BiCl3 on α-cristobalite SiO2(101) with 4.9 single silanols per nm², not dissociated, surface concentration 0.61E14 cm-2 by r2SCAN+rVV10 (remark: this method missed its lab check) -> adsorption energy E_ads (negative = exothermic) -0.99 eV
SF6 adsorbed on the amorphous Al2O3 surface carrying 7.2 OH per square nanometre, not dissociated, surface concentration 0.90E14 cm-2 by HSE06-D3//r2SCAN+rVV10 (remark: not checked against measurements; one small patch, and a learned potential made the glass; the surface is metastable, as it has a lower form; a bond of the surface opens) -> adsorption energy E_ads (negative = exothermic) -0.39 eV
SiCl4 adsorbed on Si(111), with one F on each top Si atom, coverage 0.87 per nm², intact by ωB97M-V//r2SCAN+rVV10 (remark: not checked against measurements; an idealized termination) -> adsorption energy E_ads (negative = exothermic) -0.29 eV
RuCpEt(CO)2 adsorbed on β-Si3N4(0001) with 6.0 F and 6.0 NH per nm², not dissociated, surface concentration 0.67E14 cm-2 by rev-vdW-DF2//r2SCAN+rVV10 (remark: not checked against measurements) -> adsorption energy E_ads (negative = exothermic) -0.55 eV
Zr(NMe2)4 adsorbed on amorphous HfO2 with 6.7 OH per nm², coverage 0.84 per nm², intact by rev-vdW-DF2//r2SCAN+rVV10 (remark: not checked against measurements; one small patch, and a learned potential made the glass; at best metastable, as a reacted form is lower in r2SCAN+rVV10; a bond of the surface opens) -> adsorption energy E_ads (negative = exothermic) -1.86 eV
NH2 adsorbed on W(110), with half a layer of O in threefold hollows (2×1), coverage 0.88 per nm², intact by r2SCAN+rVV10 (remark: not checked against measurements) -> adsorption energy E_ads (negative = exothermic) -3.69 eV
clean NiSi(010) with adsorbed CO, face indexed in Pnma with b the shortest axis, not dissociated, surface concentration 0.89E14 cm-2 by RPBE (remark: not checked against measurements; the thin slab distorts; the surface is metastable, as it has a lower form) -> adsorption energy E_ads (negative = exothermic) -1.01 eV
Hf(OEt)4 adsorbed on bare Ru(0001), not dissociated, surface concentration 0.63E14 cm-2 by r2SCAN+rVV10 (remark: this method missed its lab check; counts from the monomer, though the vapour can be largely dimers) -> adsorption energy E_ads (negative = exothermic) -3.40 eV
MoOF3 adsorbed on Mo(110) precovered with 10.7 O per nm², 1.12 nm² cell by rev-vdW-DF2 (remark: this method missed its lab check on clean surfaces; the layer rearranges into a higher form than its reference, and a lower one may exist; the layer has a lower arrangement that the search missed) -> E_ads (negative if bound) -2.63 eV, ΔE_ads relative to the clean surface (positive = weaker adsorption) 1.60 eV
EtOH adsorbed on bare rutile SnO2(110), not dissociated, surface concentration 0.78E14 cm-2 by ωB97M-V//r2SCAN+rVV10 (remark: depends on the slab's thickness) -> adsorption energy E_ads (negative = exothermic) -2.06 eV